Q: What does optB86b-vdW give for Ni8Ge3Si [Imm2]?
A: The electronic density of states near the Fermi level (within about 0.4 eV) is 0.549 states/eV per atom.

Q: What does rev-vdW-DF2 give for platinum substituting for gold (PtAu) (site 4 of 4) in Au4In3Sn3 [#156] (25% Pt)?
A: The electronic density of states near the Fermi level (within about 0.4 eV) is 0.361 states/eV per atom.

Task: estimate the r2SCAN result for Si substituting for Fe in hcp Fe [P63/mmc] (1 in 36).
Answer: electronic density of states near the Fermi level (within about 0.4 eV) 0.991 states/eV per atom, near-EF spin polarization -66.59 % and maximum site-projected spin moment 2.603 μB

Task: estimate the r2SCAN result for a neutral P vacancy (site 7 of 8) in TaNbMo2P4 [P3m1] (48-atom cell).
Answer: electronic density of states near the Fermi level (within about 0.4 eV) 0.457 states/eV per atom

Task: estimate the r2SCAN result for Mn5Ni [#189].
Answer: electronic density of states near the Fermi level (within about 0.4 eV) 1.206 states/eV per atom

Task: estimate the vdW-DF2 result for MgIrO4 [Pnc2].
Answer: electronic density of states near the Fermi level (within about 0.4 eV) 0.671 states/eV per atom

Task: estimate the r2SCAN+rVV10 result for LuPdAl [#157].
Answer: electronic density of states near the Fermi level (within about 0.4 eV) 0.578 states/eV per atom

Task: estimate the BEEF-vdW result for BaAu2Sn [#194].
Answer: electronic density of states near the Fermi level (within about 0.4 eV) 0.496 states/eV per atom

Q: What does HSE06 give for Ti3Ga [#223]?
A: The electronic density of states near the Fermi level (within about 0.4 eV) is 0.946 states/eV per atom.

Task: estimate the PBEsol result for gold substituting for platinum (AuPt) (13-fold site) in Mg5Pt6Al [#71] (1 in 12).
Answer: electronic density of states near the Fermi level (within about 0.4 eV) 0.216 states/eV per atom

Q: What does HSE06 give for the neutral argon interstitial (Ar_i) in Ba2Au5Ge3 [#115] (30-atom cell)?
A: The electronic density of states near the Fermi level (within about 0.4 eV) is 0.272 states/eV per atom.

Q: What does PBEsol give for AgInSe2 [#166]?
A: The electronic density of states near the Fermi level (within about 0.4 eV) is 0.362 states/eV per atom.

Q: What does HSE06 give for scandium substituting for niobium (Sc_Nb) in VNb2TaO8 [#10] (1 in 4)?
A: The electronic density of states near the Fermi level (within about 0.4 eV) is 0.053 states/eV per atom, the near-EF spin polarization is 59.30 %, the M_tot per cell is 6 μB and the maximum site-projected spin moment is 1.917 μB.

Q: What does HSEsol give for Zr substituting for Ti (site 2 of 2) in Ti8GaC4 [I4/m] (6.25% Zr)?
A: The electronic density of states near the Fermi level (within about 0.4 eV) is 0.393 states/eV per atom.

Q: What does PBEsol give for a neutral Ti vacancy (next to 4 C and 2 N) in Ti5CN4 [I4/mmm] (50-atom cell)?
A: The electronic density of states near the Fermi level (within about 0.4 eV) is 0.349 states/eV per atom.

Task: estimate the v2-sregTM result for In substituting for Si (site 2 of 3) in BaSi6 [Cmcm] (1 in 36).
Answer: electronic density of states near the Fermi level (within about 0.4 eV) 0.319 states/eV per atom